Simulation summary

P21/c Hf0.5Zr0.5O2 with 6.25% of the cations replaced by La, charge-balanced by O vacancies at 1.56% site concentration, fully relaxed, single Hf15Zr15La2O63 SQS
functional: r2SCAN+rVV10
Q_Bader(La), mean: 2.14 e
Q_Bader(Hf), mean: 2.72 e
Q_Bader(Zr), mean: 2.68 e
Q_Bader(O), mean: -1.35 e

t-ZrO2:La (P42/nmc) with 6.25% La on the cation sublattice and 1.56% charge-compensating V_O on the O sublattice, epitaxial constraint: polar phase (111), biaxial strain +2%, orientation of lowest energy for this phase, 1 SQS, Zr30La2O63
functional: r2SCAN+rVV10
remark: the tetragonal cell is distorted, and is tetragonal only on average
Q_Bader(La), mean: 2.15 e
Q_Bader(Zr), mean: 2.69 e
Q_Bader(O), mean: -1.35 e

lanthanum- and tungsten-codoped HfO2, space group Pbcn (No. 60), cation-site fractions 6.25% La and 3.12% W, fully relaxed, single Hf29La2WO64 SQS
functional: r2SCAN+rVV10
Q_Bader(La), mean: 2.17 e
Q_Bader(Hf), mean: 2.73 e
Q_Bader(W), mean: 3.16 e
Q_Bader(O), mean: -1.35 e

antipolar Pbca Hf0.5Zr0.5O2 co-doped with 12.5% La on the cation sublattice and 6.25% F on the anion sublattice, fully relaxed, single Hf14Zr14La4O60F4 SQS
functional: r2SCAN+rVV10
Q_Bader(La), mean: 2.17 e
Q_Bader(Hf), mean: 2.73 e
Q_Bader(Zr), mean: 2.69 e
Q_Bader(O), mean: -1.35 e
Q_Bader(F), mean: -0.81 e

tetragonal (P42/nmc) HfO2 with La on 6.25% of the cation sites and compensating vacancies on 1.56% of the O sites, clamped to the polar phase's (111) plane at -3% biaxial strain, in its own lowest orientation, one quasi-random Hf30La2O63 cell
functional: r2SCAN+rVV10
remark: the tetragonal cell is distorted, and is tetragonal only on average
Q_Bader(La), mean: 2.14 e
Q_Bader(Hf), mean: 2.73 e
Q_Bader(O), mean: -1.37 e

polar orthorhombic (Pca21) HfO2 with La on 12.5% of the cation sites and F on 6.25% of the anion sites, stress-free, one quasi-random Hf28La4O60F4 cell
functional: r2SCAN+rVV10
Q_Bader(La), mean: 2.16 e
Q_Bader(Hf), mean: 2.73 e
Q_Bader(O), mean: -1.36 e
Q_Bader(F), mean: -0.81 e

antipolar Pbca-Hf0.5Zr0.5O2 with 6.25% of the host cations replaced by lanthanum and 1.56% of the oxygen sites left vacant to compensate, epitaxial constraint: polar phase (111), biaxial strain -1%, orientation of lowest energy for this phase, 1 SQS, Hf15Zr15La2O63
functional: r2SCAN+rVV10
Q_Bader(La), mean: 2.13 e
Q_Bader(Hf), mean: 2.72 e
Q_Bader(Zr), mean: 2.68 e
Q_Bader(O), mean: -1.35 e

polar orthorhombic HfO2 (space group Pca2_1) with 6.25% of the cations replaced by La and 6.25% by Ta, (001) film, 0% biaxial strain, one Hf28La2Ta2O64 SQS
functional: r2SCAN+rVV10
Q_Bader(La), mean: 2.15 e
Q_Bader(Hf), mean: 2.73 e
Q_Bader(Ta), mean: 3.03 e
Q_Bader(O), mean: -1.36 e

La/F co-doped o-Hf0.5Zr0.5O2 (nonpolar Pbcn, La on 6.25% of cation sites, F on 3.12% of anion sites), fully relaxed, single Hf15Zr15La2O62F2 SQS
functional: r2SCAN+rVV10
Q_Bader(La), mean: 2.20 e
Q_Bader(Hf), mean: 2.73 e
Q_Bader(Zr), mean: 2.70 e
Q_Bader(O), mean: -1.36 e
Q_Bader(F), mean: -0.82 e